ErFe6Sn6 (Cmcm) by r2SCAN meta-GGA => Fe–Fe nearest-neighbor distance 2.69 Å, Fe–Sn nearest-neighbor distance 2.69 Å, Er–Sn nearest-neighbor distance 3.00 Å
TiMnAl6 (P4/mmm) by r2SCAN meta-GGA => ratio of absorption cross-section to particle volume for a small sphere suspended in water at wavelengths of 400 to 700 nm 8.7 μm²/μm³, ratio of absorption cross-section to particle volume for a small sphere suspended in water at wavelengths of 700 to 1350 nm 3.4 μm²/μm³
B20 NiSi (P213) by r2SCAN meta-GGA => mean atoms-in-molecules (AIM) basin volume for Ni 11.0 Å3, mean atoms-in-molecules (AIM) basin volume for Si 11.2 Å3
Ag3Bi3SnSe8 (R-3m) by r²SCAN+rVV10 => electric field gradient Vzz at Ag 0.55 ×10²¹ V/m², Ag quadrupolar asymmetry parameter ηQ 0.74, electric field gradient Vzz at Bi 3.52 ×10²¹ V/m², Bi quadrupolar asymmetry parameter ηQ 0.12, absolute value of the nuclear quadrupole coupling constant of bismuth 35.9 MHz, maximum bismuth nuclear quadrupole resonance (NQR) frequency 5.97 MHz
Y3RhIn3Sn2 (P-62m) by r2SCAN meta-GGA => C11 132 GPa, C12 49.1 GPa, C13 50.0 GPa, C33 139 GPa, C44 62.5 GPa
Y2CuSn3 (Fmmm) by r2SCAN meta-GGA => Cu–Sn nearest-neighbor distance 2.45 Å, Y–Sn nearest-neighbor distance 3.29 Å
Tl3Bi(PO4)2 (P-3m1) by r2SCAN meta-GGA => P–O nearest-neighbor distance 1.52 Å, Bi–O nearest-neighbor distance 2.34 Å, Tl–O nearest-neighbor distance 2.53 Å
Ba3CaMo2O9 (C2) by r²SCAN+U => mean local plus induced spin moment per Mo atom 1 μB
CaLaCu3 (Cmcm) by r2SCAN meta-GGA (remark: metallic, and in good metals electrons carry most of the heat) => Pugh's ratio B/G 3.20, longitudinal speed of sound 3.62 km/s, shear wave velocity 1.70 km/s, Debye sound velocity vD 1.91 km/s, T_Debye 204 K, κ_min 0.50 W/m-K
Bi2NiRuO8 (Cmmm) by r²SCAN+U => Pugh's ratio B/G 2.02, longitudinal speed of sound 5.76 km/s, shear wave velocity 3.14 km/s, Debye sound velocity vD 3.51 km/s, T_Debye 453 K, κ_min 1.3 W/m-K
P2-NaCoO2 (P63/mmc) by r²SCAN+U => calculated smallest direct gap 2.82 eV
Hf2Ir2Au (P4/mbm) by r2SCAN meta-GGA => real part of the dielectric constant at a wavelength of 633 nm 1.5, ε2 at 633 nm 19
MgIn6Cl8 (R-3) by HSE06 hybrid DFT => calculated bandgap 3.1 eV
ScZrPt4Ga2 (P-6m2) by r2SCAN meta-GGA => Pt–Ga nearest-neighbor distance 2.56 Å, Zr–Pt nearest-neighbor distance 2.83 Å, Sc–Pt nearest-neighbor distance 2.84 Å
V2Mn3Si (Cmmm) by r2SCAN meta-GGA => magnetization 0.71 T, P(EF) 48 %
ordered Rb0.5K1.5Te (P-4m2) by r²SCAN+rVV10 => Rb 4p electron count per atom (filled states) 6.0, occupied Rb 4p band center relative to the valence band maximum -10.69 eV, K 3p electron count per atom (filled states) 6.0, occupied K 3p band center relative to the valence band maximum -13.52 eV, Te 5s electron count per atom (filled states) 1.8, occupied Te 5s band center relative to the valence band maximum -8.67 eV